First-principles data

tetragonal LuScSi (I4/mmm, tetragonal), -3% biaxial strain in the (001) plane, other dimensions held by DFT-LDA → density of states within about 0.2 eV of the Fermi level 1.295 states/eV per atom